First-principles data

Q: What does DFT (LDA) give for orthorhombic InAg₇ (Fmmm)?
A: The cell volume per atom is 17 Å^3/atom.

Task: estimate the r2SCANh result for rhombohedral TlScK₂I₆ (R3).
Answer: theoretical band gap 3.2 eV

Task: estimate the DFT-PBEsol result for VPSe (Immm).
Answer: crystallographic density D_x 5.966 g/cc, average nearest-neighbor distance ⟨d_NN⟩ 2.431 Å, a-axis lattice constant 3.269 Å, lattice constant b 4.673 Å, c-axis lattice parameter 11.73 Å and average V-site bond length (9 nearest neighbors) 2.546 Å

Q: What does DFT (LDA) give for monoclinic ordered PbSnS₁.₅Te₀.₅ (Cm) (remark: doubtful: the gap is so narrow that the bands may be crossed or inverted)?
A: The theoretical lowest direct bandgap is 0.107 eV.

Task: estimate the DFT-HSE06 result for rhombohedral Re₆Fe₇ (R3̄m).
Answer: theoretical band gap 0.0 eV

Q: What does MS0 give for monoclinic In₅Pt₂Hf₄ (P2/m)?
A: The density of states N(E) averaged over approximately E_F ± 0.4 eV is 0.463 states/eV per atom.

Task: estimate the DFT-r2SCAN result for tetragonal Y₂P (P4/nmm).
Answer: C33 191.6 GPa, C44 52.46 GPa, Poisson's ratio ν_H in the Hill approximation 0.217, longitudinal wave speed c_L in a polycrystal 5.522 km s⁻¹, polycrystalline shear wave velocity 3.320 km s⁻¹ and Debye temperature Θ_D from the average sound velocity 382.3 K

Task: estimate the PET-MAD-S 1.6 (machine-learned potential) result for CrB-type YGe (Cmcm).
Answer: G_Hill 52.90 GPa, Hill Young's modulus E_H 127.3 GPa, Poisson's ratio ν_H in the Hill approximation 0.203, longitudinal wave speed c_L in a polycrystal 4.919 km s⁻¹, polycrystalline shear wave velocity 3.003 km s⁻¹ and Debye temperature Θ_D from the average sound velocity 347.9 K

Q: What does DFT-HSE06 give for FeMn3Pd3 (Cm) (remark: not the ground state)?
A: The density of states N(E) averaged over approximately E_F ± 0.2 eV is 0.311 states/eV per atom, the spin polarisation near the Fermi level is -28.98 % and the maximum local spin moment is 4.327 Bohr magnetons.

Task: estimate the DFT-PBEsol result for rhombohedral Sn₂NiMgO₆ (R3) (ferromagnetic (0001) sheets with alternating magnetization).
Answer: cell volume per atom 11 Å^3/atom

Q: What does PET-OMat-S (machine-learned potential) give for L21 AlFeCo₂ (+0.8% (110) biaxial strain)?
A: The cell volume per atom is 12 Å^3/atom.

Task: estimate the DFT-HSE06 result for stibivanite (Sb2VO5) (C2/c) (spins ferromagnetic).
Answer: maximum local spin moment 1.053 Bohr magnetons

Task: estimate the r2SCAN0 result for monoclinic CaSr₂Br₆ (C2/m) (+1.5% axial strain in the [001] direction).
Answer: theoretical lowest direct bandgap 6.510 eV

Task: estimate the optB88-vdW result for rhombohedral SrBaPCl (R3m).
Answer: frequency of the lowest Γ-point optical mode (negative values denote imaginary frequencies) 89.65 1/cm

Task: estimate the MACE-MPA-0 (machine-learned potential) result for monoclinic MoCrSrO₆ (Cm) (remark: without LO-TO splitting).
Answer: highest-frequency Γ mode without LO–TO splitting 893 1/cm

Q: What does DFT (LDA) give for In2TiTe3 (P21/m)?
A: The density of states N(E) averaged over approximately E_F ± 0.4 eV is 0.569 states/eV per atom.

Task: estimate the DFT-r2SCAN result for orthorhombic Bi₂Fr₉Sb (Immm).
Answer: theoretical lowest direct bandgap 0.500 eV

Task: estimate the HSE06+D3(BJ) result for triclinic AlHgBr₄ (P1̄).
Answer: theoretical lowest direct bandgap 3.484 eV and directional harmonic mean hole mass ⟨1/m_h*⟩⁻¹ 1.168 m0

Q: What does DFT-HSE06 give for tetragonal ordered Sn₀.₅Si₆.₅Pb (P4̄2m) (-2.4% (001) biaxial strain)?
A: The theoretical band gap is 0.0 eV.

Task: estimate the SevenNet-0 (machine-learned potential) result for AsBi (C2/m).
Answer: bulk modulus K 33 GPa

Q: What does DFT-PBEsol give for monoclinic NiPdFeCo (P2/m)?
A: The cell volume per atom is 12 Å^3/atom.

Q: What does DFT-HSE06 give for rhombohedral ZnSn₄Se₂Te₃ (R3m) (lattice fixed to that of Sn₄CdSe₂Te₃)?
A: The theoretical lowest direct bandgap is 0.712 eV.

Task: estimate the DFT-r2SCAN result for orthorhombic ZnAl₅Sr₄ (Amm2).
Answer: bulk modulus K 25 GPa

Q: What does DFT-HSE06 give for AgCuAl2S4 (I-42m)?
A: The theoretical band gap is 2.6 eV.